DFT results

Formula & Space group & Theory & r2SCAN phonon thermal conductivity in the a direction at 300 K from Boltzmann transport theory [W/m-K] & BTE-calculated b-direction phonon thermal conductivity κ$_{ph}$ at 300 K in r2SCAN [W/m-K] & c-axis κ$_{lat}$ at 300 K from first-principles Boltzmann transport (r²SCAN) [W/m-K] & Λ$_{50}$ at 300 K (phonon BTE, r2SCAN) [nm] & κ$_L$ (avg., isotopically pure, 300 K, r2SCAN-BTE) [W/m-K] & Proportion of the scattering of heat-conducting phonons due to four-phonon processes at 300 K with the r²SCAN meta-GGA [%] \\
\hline
ordered BeSiAs$_{1.5}$P$_{0.5}$ & C2 & r²SCAN & 89.31 & 92.16 & 88.34 & 597.8 & 91.48 & 7.33 \\